DFT results

Sr6GeN2 (C2/m), (010) surface plane, 10.5 Å thick layer by r²SCAN+SOC -> electron work function 2.55 eV
Ba2CuGa7 (C222), Sn_Ga defect (site 1 of 5), on 1 of 21 sublattice sites by OFR2 -> density of states within about 0.4 eV of the Fermi energy 0.344 states/eV per atom
Mg6Rh2Pd (P-3m1) by LDA (remark: doubtful: it includes the strain energy of another functional's geometry) -> ΔEf -0.41 eV per atom
PtS (P4_2/mmc), P_S defect, (001)-oriented, in-plane biaxial strain of +1.5%, 1 of 16 sites doped by GFN1-xTB (tight binding) -> calculated energy gap between occupied and unoccupied states 0.000 eV
CsRbVF2Br4 (I-4m2) by HSE06 -> magnetic moment per atom 0.11 Bohr magnetons per atom
Sr3Bi2 (P-3m1), (11-20) surface plane, 8.4 Å thick layer by HSE06 -> average nearest-neighbour interatomic distance 3.310 angstrom, geometric slab thickness excluding atomic radii 5.973 angstrom, shortest interatomic distance 3.270 angstrom
Co3Cu4 (I4mm), (100) surface plane, 3.7 Å thick layer by r2SCAN (remark: doubtful) -> electron spin polarization in an energy window around EF -42.27 %
Ta2PtPd4 (C2/m) by HSEsol+SOC -> density of states within about 0.2 eV of the Fermi energy 0.347 states/eV per atom
Cu2CdSiTe4 (Pmn21) by SevenNet-l3i5+D3(BJ) (machine-learned potential) -> VRH shear modulus G 17.03 GPa, E_Hill 46.25 GPa, frequency of the highest optical mode at Γ in the computed cell 348.0 cm^-1, νH 0.358, longitudinal sound speed in the polycrystalline material 3.610 km/s, transverse acoustic velocity vT in polycrystalline form 1.697 km/s
Y2Co5Ni5 (Pmmm), Pd_Ni defect (next to 4 Co and 4 Ni), on 1 of 10 sublattice sites by r2SCAN -> substitution energy E_sub -0.50 eV
Sc6Ge2PS3 (P-1), I_S defect (site 2 of 2), on 1 of 9 sublattice sites by HSE06 (remark: doubtful: it includes the strain energy of another functional's geometry) -> substitution energy E_sub 3.02 eV
Fe2PdNi (I4/mmm) by MACE-MPA-0 (machine-learned potential) -> VRH shear modulus G 68.41 GPa, E_Hill 179.8 GPa, C11 197.0 GPa, C12 141.1 GPa, C13 129.9 GPa, C33 266.6 GPa
Au2GaSb (I-42d), (110) surface plane, 11.2 Å thick layer by rMS-RPBEl (remark: doubtful: the cells may differ in a second way, such as a distortion that only some of them made, so their differences needn't come from the stated change) -> electron work function 4.47 eV
Cs2Rb2OAt2 (I4/mmm) by r²SCAN+D4 -> calculated smallest direct gap 1.342 eV
Ga7As4Sb3 (Cm), neutral V_Sb defect (site 3 of 3), supercell size: 28 atoms, reference: pure elements by r2SCAN -> formation energy 3.08 eV
ordered Sn0.6Ge0.4 (Imma) by PBEsol -> volume per atom 29.9 Å³ per atom
Ag2CuSn (P4/mmm), neutral Cu-on-Sn antisite, 32-atom cell by HISS -> density of states within about 0.4 eV of the Fermi energy 0.219 states/eV per atom
Pd8Cu3 (C2/m), Zn_Cu defect (next to 1 Cu and 11 Pd), on 1 of 9 sublattice sites by PBEsol -> lattice constant a 8.585 angstrom, b-axis lattice constant 3.772 angstrom, unit-cell parameter c 9.715 angstrom, avg. dopant–NN distance (12 neighbors) 2.696 angstrom, ΔV/V (per-atom volumes) 0.329 %
TaWV2S8 (Pmm2), Sb_V defect (site 1 of 2), on 1 of 4 sublattice sites by LDA (remark: doubtful) -> total spin magnetic moment of the cell 0.000 μ_B
Nb2MnPd (P4/mmm), (110) surface plane, 4.1 Å thick layer by HSE06 -> density of states within about 0.2 eV of the Fermi energy 0.870 states/eV per atom
MgNiSn2 (Cmmm), (100) surface, 11.5 Å film by r2SCAN -> electron work function 4.16 eV
In2GaP2As (P-3m1) by PBEsol -> density of states within about 0.4 eV of the Fermi energy 0.458 states/eV per atom
Cr2Rh3Zn (P4/mmm), (110) surface plane, 8.5 Å thick layer by PBEsol -> magnetic moment per atom 0.81 Bohr magnetons per atom
VPO4F (P-1) by PBEsol -> maximum site-projected spin moment 0.898 μ_B
Cs2SnHgBr6 (Fm-3m), In_Sn defect, on 1 of 4 sublattice sites by SCAN+rVV10 (remark: doubtful: it includes the strain energy of another functional's geometry) -> substitution energy E_sub -0.78 eV
Rb10CuAuO4Te2 (I4/mmm) by MACE-MPA-0 (machine-learned potential) -> ΔEf -1.09 eV per atom
AlSiP (P3m1), In_Al defect (next to 3 P and 1 Si), on 1 of 18 sublattice sites by HSE06 -> substitution energy E_sub 0.76 eV
CsFeS2O8 (P-3), N substituting for O (2-fold site), 4.17% N by PBEsol (remark: not the ground state) -> total spin magnetic moment of the cell 14 μ_B, maximum site-projected spin moment 3.941 μ_B
SnTe5 (P2/m), (100) surface plane, 16.4 Å thick layer by PBEsol -> density of states within about 0.2 eV of the Fermi energy 0.680 states/eV per atom
MnS5F (P1), two-dimensional (2D) nanosheet, 2L by HSE06 -> calculated band gap 0.00 eV
ScIn3Ga2Al4N10 (C2) by HSE06 -> volume per atom 12.4 Å³ per atom
PbGe2Se3 (Cmcm) by r2SCAN -> volume per atom 25.0 Å³ per atom